TASK on r2SCAN geometries run on cubic In2O3 (Ia-3) doped with 1.9×10²¹ cm⁻³ Sb (6.25% of the In sites), neutral dopant in a periodic supercell, site coordinated by 6 O, undoped r2SCAN lattice parameters, without SOC (remark: not checked against measurements) finished: change in energy with doping of the lowest level arising from valence band edge splitting = -0.082 eV, spectral weight of the lowest sublevel of the split valence band edge = 43 %, energy shift upon doping of the second-lowest component of the split valence band maximum = -0.035 eV, spectral weight w of the second-lowest-lying state split from the VB edge = 52 %
TASK on r2SCAN geometries run on 3C-SiC (F-43m) with As on 3.7% of the C sites (1.8×10²¹ cm⁻³), periodic array of neutral dopants, at the undoped r2SCAN lattice, no spin-orbit coupling (remark: not checked against measurements) finished: change in energy with doping of the lowest level arising from valence band edge splitting = -0.526 eV, spectral weight of the lowest sublevel of the split valence band edge = 16 %, energy shift upon doping of the second-lowest component of the split valence band maximum = 0.128 eV, spectral weight w of the second-lowest-lying state split from the VB edge = 82 %
TASK on r2SCAN geometries run on F-43m 3C-SiC with Sn impurities filling 3.7% of the Si sites (N_Sn = 1.8×10²¹ cm⁻³), periodic neutral impurities, r2SCAN lattice of the undoped host, spin-orbit coupling neglected (remark: not checked against measurements) finished: change in energy with doping of the lowest level arising from valence band edge splitting = -0.559 eV, spectral weight of the lowest sublevel of the split valence band edge = 9 %, energy shift upon doping of the second-lowest component of the split valence band maximum = 0.061 eV, spectral weight w of the second-lowest-lying state split from the VB edge = 88 %
DFT (r2SCAN) run on F-43m SiGe host with thallium incorporated at 3.12% of the silicon lattice positions (7.3×10²⁰ cm⁻³), ordered alloy, periodically repeated neutral dopants, lattice constants fixed at the undoped r2SCAN values, no SOC (remark: not checked against measurements) finished: change in energy with doping of the lowest level arising from valence band edge splitting = -0.710 eV, spectral weight of the lowest sublevel of the split valence band edge = 14 %, energy shift upon doping of the second-lowest component of the split valence band maximum = 0.205 eV, spectral weight w of the second-lowest-lying state split from the VB edge = 84 %
HSE06 on r2SCAN geometries run on diamond-cubic Si (Fd-3m) with 3.12% of its atoms replaced by In (1.5×10²¹ cm⁻³), periodic neutral impurities, r2SCAN lattice of the undoped host, spin-orbit coupling neglected (remark: not checked against measurements) finished: change in energy with doping of the lowest level arising from valence band edge splitting = -0.861 eV, spectral weight of the lowest sublevel of the split valence band edge = 15 %, energy shift upon doping of the second-lowest component of the split valence band maximum = 0.322 eV, spectral weight w of the second-lowest-lying state split from the VB edge = 82 %
DFT (r2SCAN) run on F-43m 3C-SiC with Sn impurities filling 3.12% of the C sites (N_Sn = 1.5×10²¹ cm⁻³), periodic neutral impurities, r2SCAN lattice of the undoped host, spin-orbit coupling neglected (remark: not checked against measurements; the valence band edge is ill-defined) finished: change in energy with doping of the lowest level arising from valence band edge splitting = -0.330 eV, spectral weight of the lowest sublevel of the split valence band edge = 70 %, energy shift upon doping of the second-lowest component of the split valence band maximum = 1.028 eV, spectral weight w of the second-lowest-lying state split from the VB edge = 26 %
DFT (r2SCAN) run on In2O3 (Ia-3) with Ta on 6.25% of the In sites (1.9×10²¹ cm⁻³), periodic array of neutral dopants, site beside 6 O, at the undoped r2SCAN lattice, site symmetry 2, no spin-orbit coupling (remark: not checked against measurements; another form is close in energy, and other methods may prefer it; its carriers just fill a band of the ordered array, and might be free in a random alloy) finished: change in energy with doping of the lowest level arising from valence band edge splitting = -0.218 eV, spectral weight of the lowest sublevel of the split valence band edge = 51 %, energy shift upon doping of the second-lowest component of the split valence band maximum = -0.101 eV, spectral weight w of the second-lowest-lying state split from the VB edge = 28 %
DFT (r2SCAN) run on nitrogen-doped Si3Ge (P-4m2) containing 7.5×10²⁰ cm⁻³ of substitutional N_Si (2.08% of that sublattice), ordered alloy, periodic array of neutral dopants, site beside 4 Si, at the undoped r2SCAN lattice, site symmetry m, no spin-orbit coupling (remark: not checked against measurements) finished: shift due to doping of the lowest-energy minority-spin level arising from the splitting of the valence band maximum (VBM) = -0.134 eV, minority-spin spectral weight of the lowest level of the split valence band edge = 13 %, doping-induced shift of the second-lowest level of the split valence band edge (minority spin) = -0.081 eV, share of the valence-band-edge spectral weight in its second-lowest split component (minority spin) = 45 %, shift on doping of the third-lowest level into which the valence band edge splits (minority spin) = 0.005 eV, spectral weight of the third-lowest level into which the valence band edge splits (minority spin) = 29 %
HSE06 on r2SCAN geometries run on 4H-SiC (P63mc) doped with 7.6×10²⁰ cm⁻³ Al (1.56% of the Si sublattice), neutral dopant in a periodic supercell, hexagonal site with 4 C neighbors, undoped r2SCAN lattice parameters, 3m site symmetry, without SOC (remark: not checked against measurements; another form is close in energy, and other methods may prefer it) finished: change in energy with doping of the lowest level arising from valence band edge splitting = -0.359 eV, spectral weight of the lowest sublevel of the split valence band edge = 8 %, energy shift upon doping of the second-lowest component of the split valence band maximum = 0.110 eV, spectral weight w of the second-lowest-lying state split from the VB edge = 91 %
LAK on r2SCAN+rVV10 geometries run on P-doped 2H-MoSe2 (P63/mmc, 6.25% of Se sites substituted, 2.0×10²¹ cm⁻³), periodically doped bulk layered solid, neutral dopants, cell held at the pristine r2SCAN+rVV10 size and shape, no spin-orbit interaction (remark: not checked against measurements) finished: change in energy with doping of the lowest level arising from valence band edge splitting = -0.492 eV, spectral weight of the lowest sublevel of the split valence band edge = 26 %, energy shift upon doping of the second-lowest component of the split valence band maximum = 0.388 eV, spectral weight w of the second-lowest-lying state split from the VB edge = 71 %
DFT (r2SCAN) run on F-43m 3C-SiC with Al impurities filling 3.7% of the C sites (N_Al = 1.8×10²¹ cm⁻³), periodic neutral impurities, r2SCAN lattice of the undoped host, spin-orbit coupling neglected (remark: not checked against measurements; the valence band edge is ill-defined) finished: doping-induced energy shift of the lowest VBM sublevel, majority spin = -0.251 eV, spectral weight carried by the lowest level split from the top of the valence band, for majority spin = 76 %, doping-induced valence-band-edge shift ΔEv for the second-lowest split component (majority spin) = 1.541 eV, majority-spin spectral weight of the second-lowest VBM sublevel = 17 %
LAK on r2SCAN geometries run on F-43m InAs host with germanium incorporated at 3.12% of the arsenic lattice positions (5.6×10²⁰ cm⁻³), regular array of uncharged dopant atoms, r2SCAN+rVV10-optimized cell of the undoped host, spin-orbit effects omitted (remark: not checked against measurements) finished: change in energy with doping of the lowest level arising from valence band edge splitting = -0.564 eV, spectral weight of the lowest sublevel of the split valence band edge = 7 %, energy shift upon doping of the second-lowest component of the split valence band maximum = 0.122 eV, spectral weight w of the second-lowest-lying state split from the VB edge = 92 %
r2SCAN on r2SCAN+rVV10 geometries run on P-doped 2H-WSe2 (P63/mmc, 6.25% of Se sites substituted, 2.0×10²¹ cm⁻³), periodically doped bulk layered solid, neutral dopants, cell held at the pristine r2SCAN+rVV10 size and shape, no spin-orbit interaction (remark: not checked against measurements) finished: change in energy with doping of the lowest level arising from valence band edge splitting = -0.618 eV, spectral weight of the lowest sublevel of the split valence band edge = 21 %, energy shift upon doping of the second-lowest component of the split valence band maximum = 0.344 eV, spectral weight w of the second-lowest-lying state split from the VB edge = 77 %
DFT (r2SCAN) run on InGaZnO4 (R3m) containing 3.1×10²¹ cm⁻³ of Al_Zn defects (25% of Zn sites), periodically doped crystal, Ga and Zn segregated by layer, neutral dopants, cell held at the pristine r2SCAN size and shape, no spin-orbit interaction (remark: not checked against measurements; the valence band edge is ill-defined) finished: change in energy with doping of the lowest level arising from valence band edge splitting = -0.816 eV, spectral weight of the lowest sublevel of the split valence band edge = 14 %, energy shift upon doping of the second-lowest component of the split valence band maximum = -0.373 eV, spectral weight w of the second-lowest-lying state split from the VB edge = 48 %
DFT (r2SCAN) run on B-doped 4H-SiC (P6₃mc, 1.0×10²¹ cm⁻³, 2.08% of C sites substituted), r2SCAN cell dimensions of the dopant-free crystal, periodic neutral dopants, k site 4-fold coordinated by Si, local point group 3m, spin-orbit effects excluded (remark: not checked against measurements; another form is close in energy, and other methods may prefer it) finished: change in energy with doping of the lowest level arising from valence band edge splitting = -0.356 eV, spectral weight of the lowest sublevel of the split valence band edge = 20 %, energy shift upon doping of the second-lowest component of the split valence band maximum = 0.208 eV, spectral weight w of the second-lowest-lying state split from the VB edge = 77 %
DFT (r2SCAN) run on 4H-SiC (P63mc) with In on 6.25% of the C sites (3.0×10²¹ cm⁻³), periodic array of neutral dopants, site beside 4 Si (hexagonal), at the undoped r2SCAN lattice, site symmetry 3m, no spin-orbit coupling (remark: not checked against measurements; another form is close in energy, and other methods may prefer it) finished: change in energy with doping of the lowest level arising from valence band edge splitting = -0.303 eV, spectral weight of the lowest sublevel of the split valence band edge = 71 %, energy shift upon doping of the second-lowest component of the split valence band maximum = 3.621 eV, spectral weight w of the second-lowest-lying state split from the VB edge = 11 %